Calculated properties

EAM (force field) run on WCu7 (I4/mmm) finished: elastic constant C44 = 81.94 GPa, ν_VRH = 0.380, longitudinal wave speed cL in a polycrystal = 3.968 km s⁻¹, shear sound speed (polycrystalline) = 1.743 km s⁻¹, Debye temperature derived from elastic moduli = 248.3 K
PET-OMat-S (machine-learned potential) run on BaCa2Cu2Ga2 (R-3m) finished: elastic constant C44 = 15.99 GPa, ν_VRH = 0.298, longitudinal wave speed cL in a polycrystal = 3.496 km s⁻¹, shear sound speed (polycrystalline) = 1.876 km s⁻¹, Debye temperature derived from elastic moduli = 208.9 K
HSE06 run on TiZnAl (P6_3/mmc) finished: elastic constant C44 = 95.58 GPa, ν_VRH = 0.194, longitudinal wave speed cL in a polycrystal = 6.859 km s⁻¹, shear sound speed (polycrystalline) = 4.225 km s⁻¹, Debye temperature derived from elastic moduli = 557.9 K
HSE06 run on bcc yttrium, at 2 GPa finished: elastic constant C44 = 16.62 GPa, ν_VRH = 0.416 [lab value: Y (hcp, P63/mmc) at ambient pressure: Poisson's ratio = 0.265 (production-grade metal)]
MACE-MPA-0 (machine-learned potential) run on Hf2PtNiGe2 (R3m) finished: elastic constant C44 = 58.07 GPa, ν_VRH = 0.330, longitudinal wave speed cL in a polycrystal = 4.590 km s⁻¹, shear sound speed (polycrystalline) = 2.313 km s⁻¹, Debye temperature derived from elastic moduli = 293.4 K
r²SCAN run on L12 TaIr3 (Pm-3m) finished: elastic constant C44 = 273.7 GPa, ν_VRH = 0.235, longitudinal wave speed cL in a polycrystal = 5.539 km s⁻¹, shear sound speed (polycrystalline) = 3.260 km s⁻¹, Debye temperature derived from elastic moduli = 438.1 K
PET-OMAD-S (machine-learned potential) run on Ir8Li3HgGe4 (I4/mmm) finished: elastic constant C44 = 72.35 GPa, ν_VRH = 0.320, longitudinal wave speed cL in a polycrystal = 4.090 km s⁻¹, shear sound speed (polycrystalline) = 2.104 km s⁻¹, Debye temperature derived from elastic moduli = 293.1 K
WC run on Cs2AgAuTe2 (P-6m2) finished: elastic constant C44 = 13.74 GPa, ν_VRH = 0.278, longitudinal wave speed cL in a polycrystal = 2.813 km s⁻¹, shear sound speed (polycrystalline) = 1.560 km s⁻¹, Debye temperature derived from elastic moduli = 156.5 K
SevenNet-l3i5 (machine-learned potential) run on NbCoSi (R-3m) finished: elastic constant C44 = 63.02 GPa, ν_VRH = 0.365, longitudinal wave speed cL in a polycrystal = 5.696 km s⁻¹, shear sound speed (polycrystalline) = 2.626 km s⁻¹, Debye temperature derived from elastic moduli = 354.9 K
PET-OMat-S (machine-learned potential) run on Rh3Au5 (I-4m2) finished: elastic constant C44 = 53.12 GPa, ν_VRH = 0.385, longitudinal wave speed cL in a polycrystal = 3.631 km s⁻¹, shear sound speed (polycrystalline) = 1.573 km s⁻¹, Debye temperature derived from elastic moduli = 208.0 K
MACE-MPA-0 (machine-learned potential) run on MgZr8 (P6/mmm) finished: elastic constant C44 = 28.33 GPa, ν_VRH = 0.318, longitudinal wave speed cL in a polycrystal = 4.713 km s⁻¹, shear sound speed (polycrystalline) = 2.434 km s⁻¹, Debye temperature derived from elastic moduli = 285.7 K
PET-OMat-S (machine-learned potential) run on Pt3Cu4 (R3m) finished: elastic constant C44 = 48.89 GPa, ν_VRH = 0.332, longitudinal wave speed cL in a polycrystal = 4.344 km s⁻¹, shear sound speed (polycrystalline) = 2.180 km s⁻¹, Debye temperature derived from elastic moduli = 304.3 K
PET-OMat-S (machine-learned potential) run on Cr3Te4 (R-3), on the lattice of Mo3Te4 finished: elastic constant C44 = 19.59 GPa, ν_VRH = 0.165, longitudinal wave speed cL in a polycrystal = 2.428 km s⁻¹, shear sound speed (polycrystalline) = 1.538 km s⁻¹, Debye temperature derived from elastic moduli = 169.8 K
PBEsol run on Ba6Tc2N6O (R-3) finished: elastic constant C44 = 21.12 GPa, ν_VRH = 0.287, longitudinal wave speed cL in a polycrystal = 3.998 km s⁻¹, shear sound speed (polycrystalline) = 2.184 km s⁻¹, Debye temperature derived from elastic moduli = 262.4 K
PET-OMat-S (machine-learned potential) run on CaPd4O8 (R-3m) finished: elastic constant C44 = 25.29 GPa, ν_VRH = 0.315, longitudinal wave speed cL in a polycrystal = 4.881 km s⁻¹, shear sound speed (polycrystalline) = 2.536 km s⁻¹, Debye temperature derived from elastic moduli = 346.2 K
MEAM (force field) run on FeCo15Ni4 (P4/mmm) finished: elastic constant C44 = 116.9 GPa, ν_VRH = 0.304, longitudinal wave speed cL in a polycrystal = 6.177 km s⁻¹, shear sound speed (polycrystalline) = 3.275 km s⁻¹, Debye temperature derived from elastic moduli = 488.9 K